Computed values

With DFT-r2SCAN, we obtain for an O atom (bonded to 2 In and 2 Zn; to 1 In, 1 Ga and 2 Zn without the defect; 3.17 Å from the defect) at an O vacancy holding one H (charge -1; as H on metal; the missing O was bonded to 2 In and 1 Zn; nearest metals In at 1.6 Å, In at 1.8 Å, Zn at 2.2 Å, Zn at 2.6 Å and In at 3.4 Å) in low-density amorphous InGaZnO4 (5.24 g/cm³) (remark: not checked against measurements; a learned potential made the glass; metals trap two of the electrons, and in HSE06 such forms are almost never as stable as charge +1; without the cell's charged background, about 0.2 eV higher per unit of positive charge; with the core hole its sign may differ) an initial-state ΔBE(O 1s) vs. the O mean in the defect-free film of 0.06 eV and an initial-state O 1s core-level binding energy shift relative to the same atom in the defect-free structure of 0.33 eV.